RbLiHgTe [F-43m] / PBEsol / static k value: 43
Cd4 O3 S1 [I-42m, tetragonal], at 12 GPa / r²SCAN (remark: doubtful) / static k value: 15